When interstitial H near the Si4O5N2/Si(001) interface (depth 0.9 Å in Si (interface 2), bonded to 1 N in charge state +1 and to 1 Si in charge state -1) is calculated with HSE06 hybrid DFT (remark: one site in one model; one charge is only metastable; this method missed its lab check; includes rebonding), the vertical level above valence band of Si (charge 0 to +1) is 0.72 eV, the relaxation energy after the vertical transition (charge 0 to +1) is 0.62 eV and the mass-weighted displacement ΔQ between the charge states (+1/0) is 5.8 amu^½ Å.
When a •N=Si2 center near the interface of Si3N4 on Si(111) (a-Si3N4 side of interface 1, d = 0.8 Å) is calculated with HSE06 hybrid DFT (remark: one site in one model; the glass itself may hold the carrier; this method missed its lab check), the vertical level above valence band of Si (charge 0 to -1) is 0.42 eV, the relaxation energy after the vertical transition (charge 0 to -1) is 0.22 eV and the mass-weighted displacement ΔQ between the charge states (0/-1) is 1.2 amu^½ Å.
When a Si dangling bond (backed by three Si, a model of the Pb1 centre) near the interface of SiO2 on Si(001) under 1.5% biaxial compression (1.0 Å deep in Si, measured from interface 1) is calculated with HSE06 hybrid DFT (remark: one site in one model; this method failed its lab check), the vertical level above valence band of Si (charge 0 to -1) is 1.24 eV, the relaxation energy after the vertical transition (charge 0 to -1) is 0.29 eV, the vertical level above valence band of Si (charge -1 to 0) is 0.50 eV, the relaxation energy after the vertical transition (charge -1 to 0) is 0.45 eV and the mass-weighted displacement ΔQ between the charge states (0/-1) is 3.2 amu^½ Å.
We ran HSE06 hybrid DFT on V_O near the HfO2/Si(001) interface (2.6 Å into amorphous HfO2 from interface 2, the lower (001) face of Si against HfO2, site bonded to 3 Hf) (remark: one site in one model; one charge is only metastable; the glass itself may hold the carrier; this method missed its lab check; includes rebonding) and found that its vertical level above valence band of Si (charge 0 to +1) is 0.33 eV, its relaxation energy after the vertical transition (charge 0 to +1) is 1.25 eV and its mass-weighted displacement ΔQ between the charge states (+1/0) is 7.7 amu^½ Å.